OFR2 run on monoclinic CuBSe₂ (space group C2/m, monoclinic), bismuth atom occupying a selenium lattice site (4-fold site), 1 of 16 replaced finished: density of states within about 0.4 eV of the Fermi level = 0.290 states/eV per atom
DFT (r2SCAN) run on orthorhombic IrWO₅ (space group Amm2, orthorhombic), neutral iridium-site vacancy, 28-atom supercell finished: density of states within about 0.4 eV of the Fermi level = 0.255 states/eV per atom
hybrid DFT (HSE06) run on SnGe4Si (space group Pm), neutral Si-on-Sn antisite (next to 4 Ge), 24-atom cell finished: density of states within about 0.4 eV of the Fermi level = 0.017 states/eV per atom
HISS run on tetragonal Ti₂Rh₄Ni₂B (space group I4/mmm, tetragonal), vanadium atom occupying a titanium lattice site, 1 of 8 replaced finished: density of states within about 0.4 eV of the Fermi level = 0.385 states/eV per atom
BLYP run on hexagonal Mg₃Ir₂RhIn₃ (space group P6̄2m, hexagonal) finished: density of states within about 0.4 eV of the Fermi level = 0.407 states/eV per atom
DFT (r2SCAN) run on Cu5AlP (space group P4/mmm), As substituting for P, 1 in 4 finished: density of states within about 0.4 eV of the Fermi level = 0.295 states/eV per atom
DFT (r2SCAN) run on rhombohedral Ca₂Pd₃Ag (space group R3̄m, rhombohedral) finished: density of states within about 0.4 eV of the Fermi level = 0.383 states/eV per atom
DFT (r2SCAN) run on HfRh6Ge3P (space group P-6m2) finished: density of states within about 0.4 eV of the Fermi level = 0.445 states/eV per atom
DFT (r2SCAN) run on tetragonal Zr₄CuAs (space group P4/mcc, tetragonal), palladium atom occupying a copper lattice site, 1 of 4 replaced finished: density of states within about 0.4 eV of the Fermi level = 0.810 states/eV per atom
HISS run on Au2AgIn2Sn (space group P-4m2) (remark: doubtful) finished: density of states within about 0.4 eV of the Fermi level = 0.344 states/eV per atom
optB86b-vdW run on cubic PdNiSb (space group F4̄3m, cubic), silicon atom occupying an antimony lattice site, 1 of 8 replaced finished: density of states within about 0.4 eV of the Fermi level = 0.679 states/eV per atom
r²SCAN+SOC run on tetragonal Zr₂MnZn (space group P4/mmm, tetragonal) finished: density of states within about 0.4 eV of the Fermi level = 0.817 states/eV per atom